## Al<sub>3</sub>Ni<sub>2</sub> (P-3m1, #164), O atoms randomly occupying interstitial sites, c = 3.0/100 per lattice site, initialized at the position found in a DFT site search
GGA-PBEsol results
remark: the interstitials may not be on their most stable site; many interstitials left their starting site
Fermi-level DOS per atom: 0.27 states/(eV atom)

## a 4-atom Sb cluster on monolayer WS2, unreacted with the surface
rev-vdW-DF2 results
remark: the same calculation in r2SCAN+rVV10 missed its lab check; the flat form isn't level
energy of the heaped or upright form less the flat-lying form: -1.72 eV

## activated complex through which MoF<sub>6</sub> and SiH<sub>2</sub>I<sub>2</sub> exchange ligands in the gas phase to form MoF<sub>5</sub>I and SiH<sub>2</sub>FI, singlet reaction channel
ωB97X-D3(BJ) results
length of the developing silicon–fluorine bond: 1.77 Å
Si–F Mayer bond order (forming bond): 0.64

## amorphous HfO<sub>2</sub> with 6.7×10¹⁴ OH/cm², reaction Hf(NMe2)4 → HfC8H24N4(H)* (in which the surface's O-H bond parts, with what it took from the surface in brackets; Hf(NMe2)4 = tetrakis(dimethylamido)hafnium) at a full inhibitor layer of aniline (bound by aniline + OH* → C6H6N* + H2O; 4.2 per nm²), surface cell area 1.19 nm²
r2SCAN+rVV10 results
remark: one patch of a glass that a learned potential made
d(N–H) of the reacting pair at the TS: 1.38 Å
d(O–H) of the reacting pair at the TS: 1.20 Å